DFT results

Ti2V2Si3Ni in Pm | PET-OMat-S (machine-learned potential) | incompressibility: 160 GPa
ordered Hf0.5Ti0.5TaSi2 in Pmm2 | GGA-PBE | average DOS within approximately ±0.2 eV of the Fermi level: 0.498 states/eV per atom
Zr2TiTaSi8 in P2 | GGA-PBEsol | shortest Zr nearest-neighbour distance: 2.640 Å | maximum first-shell Zr–neighbour separation r_max: 2.892 Å
CaI2 (calcium iodide), ultrathin sheet | GGA-PBEsol | average electron effective mass: 0.60 m0
NaNbS2 in P63/mmc, in the NaNbSe2 lattice | GGA-PBE | VRH shear modulus G: 29.17 GPa | VRH Young's modulus: 69.78 GPa | elastic stiffness constant C11: 107.4 GPa | elastic stiffness constant C12: 24.01 GPa | elastic stiffness constant C13: 4.61 GPa
TaSi5Ge6 in P-4m2, under an applied pressure of 6 GPa | r2SCAN+rVV10 | average DOS within approximately ±0.4 eV of the Fermi level: 0.282 states/eV per atom
KLi6BiO6 in R-3m, +1% axial strain in the [1-100] direction | PET-OMAD-S+D3(BJ) (machine-learned potential) | E_strained − E_unstrained: 0.315 meV per atom | σ_uniaxial (tensile > 0): 0.986 GPa
CaS3 in Pmm2, at 0.5 GPa | GGA-PBEsol (remark: doubtful: the k-mesh, or the interpolation on it, may be too coarse) | lattice parameter a: 4.172 Å | b lattice parameter: 5.125 Å | unit-cell edge length c: 3.863 Å | D_calc: 2.740 g/cm3 | average distance from each atom to its closest neighbor: 2.464 Å | shortest Ca nearest-neighbour distance: 2.794 Å